Compound  System  Theory  Remark  Result
a P vacancy near the interface of pseudomorphic In0.5Ga0.5P on GaAs(001)  6.3 Å into the In0.5Ga0.5P from interface 1, at a site bonded to 2 Ga + 2 In  HSE06  one site in one model; one charge is only metastable; includes a wider rearrangement of the stack; this method missed its lab check  energy of the -1/-3 transition level relative to the valence-band edge of GaAs 1.34 eV; thermodynamic transition level (-1/-3), energy below the conduction band edge of GaAs -0.09 eV; energy of the -1/-3 transition level relative to the valence-band edge of In0.5Ga0.5P 1.69 eV; thermodynamic transition level (-1/-3), energy below the conduction band edge of In0.5Ga0.5P 0.06 eV; energy of the -2/-3 transition level relative to the valence-band edge of GaAs 1.33 eV; thermodynamic transition level (-2/-3), energy below the conduction band edge of GaAs -0.08 eV
a-InGaZnO (In:Ga:Zn = 2:3:1)  O atom (of a hydroxyl; neighbours Ga at 1.90 Å (which has 4 O), In at 2.25 Å (6 O), Zn at 2.25 Å (5 O); H at 0.970 Å; 0.97 Å from the defect) at an O vacancy holding two H (charge +2; as one H on metal and a hydroxyl; the missing O was bonded to 1 In, 2 Ga and 1 Zn; nearest metals Ga at 1.8 Å, Ga at 2.3 Å, In at 2.4 Å, Zn at 2.8 Å and Ga at 3.4 Å)  r2SCAN ΔSCF  a learned potential made the glass; without the cell's charged background, about 0.2 eV higher per unit of positive charge  ΔEB(O 1s) with respect to the pristine-film O average 2.36 eV
a-Al2O3 on a-SiO2  interstitial O (charge +1; spin moment 1 μB; 0.1 Å into the amorphous Al2O3 from the interface; nearest its centre are O at 0.0 Å, O at 1.3 Å and Al at 1.8 Å) in a stack  PBEsol on HSE06 geometries  atoms' shifts narrowly missed their lab check; one small model of the interface; a lower structure may be missing  initial-state O 1s XPS shift produced by the defect at a single atomic site 1.3 Å from its center 5.18 eV; initial-state Al 2p XPS shift produced by the defect at a single atomic site 1.8 Å from its center 0.97 eV; initial-state Si 2p XPS shift produced by the defect at a single atomic site 2.4 Å from its center 1.54 eV; defect-induced chemical shift of the oxygen 1s binding energy (initial state, one atom, 3rd highest value among 3 environments at 2.6 Å from the defect centre) 0.90 eV; defect-induced O 1s core-level binding energy shift (initial-state approximation, single atom at 2.6 Å from the defect centre, 2nd highest in value of 3 groups there) 1.13 eV; initial-state O 1s core-level shift (CLS) in binding energy due to the defect for a single atom at 2.6 Å from its centre (highest in value of 3 inequivalent sites there) 1.27 eV
amorphous indium-zinc oxide (5:1 In:Zn)  Zn atom (bonded to 4 O; 3.16 Å from the defect) at interstitial H (charge -1; as H on metal; nearest metals Zn at 1.7 Å, In at 2.0 Å, Zn at 2.5 Å, Zn at 3.2 Å and In at 3.3 Å)  r²SCAN  not checked against measurements; a learned potential made the glass; usually not the lowest form at this charge; without the cell's charged background, about 0.2 eV higher per unit of positive charge; with the core hole its sign may differ  Zn 1s XPS binding energy shift (initial-state approximation) referenced to the mean of all Zn sites in the defect-free film -0.09 eV; initial-state Zn 1s core-level shift (CLS) from the same atom's binding energy in the pristine structure -0.09 eV